Simulation summary

- Mg$_2$TeO$_5$ (C2/c): evGW0 from r2SCAN smallest direct gap from eigenvalue self-consistent GW0 6.00 eV
- NaInS$_2$ (R$\bar{3}$m): evGW0 from r2SCAN smallest direct gap from eigenvalue self-consistent GW0 3.67 eV
- TaBO$_4$ (tantalum borate) (I4$_1$/amd): evGW0 from r2SCAN smallest direct gap from eigenvalue self-consistent GW0 5.94 eV
- Ca$_2$SnO$_4$ (calcium orthostannate) (Pbam): evGW0 from r2SCAN smallest direct gap from eigenvalue self-consistent GW0 5.46 eV [lab value: band gap = 5.05 eV]
- SiAs$_4$Se$_8$ (F$\bar{4}$3m): evGW0 from r2SCAN smallest direct gap from eigenvalue self-consistent GW0 1.78 eV
- ordered Mg$_{0.75}$Zn$_{0.25}$O (Cm): evGW0 from r2SCAN smallest direct gap from eigenvalue self-consistent GW0 5.76 eV
- TlAsSe3 (P21): evGW0 from r2SCAN smallest direct gap from eigenvalue self-consistent GW0 2.05 eV
- zircon-type ZrSiO$_4$: evGW0 from r2SCAN smallest direct gap from eigenvalue self-consistent GW0 7.95 eV